[r²SCAN+SOC] Ti4AlSn (C2/m): volume per atom = 17.4 Å3/atom
[DFT (PBEsol)] Br1 Cl2 Rb3 (No. 164): formation energy from the elements = -1.95 eV atom⁻¹